Simulation summary

DD-r2SCAN predicts that silicon on the nitrogen site (Si_N) in hexagonal GaN (total magnetic moment 2 μB for q = +1 and 1 μB for q = 0) (remark: one charge is never the lowest (negative U); the same atoms are lower as another defect; such values missed their lab check) has an emission FWHM at 0 K for electron capture in charge state +1 of 0.40 eV and a PL band width W(0 K) for hole capture by the 0 state of 0.38 eV. HISS gives gallium on the hafnium site (Ga_Hf) in HfZrO4 in Pc, No. 7 (total magnetic moment 1 μB for q = -2 and 0 μB for q = -3) (remark: one charge is never the lowest (negative U); the same atoms are lower as another defect; the host also self-traps holes; such values missed their lab check) a PL band width W(0 K) for hole capture by the -3 state of 0.58 eV.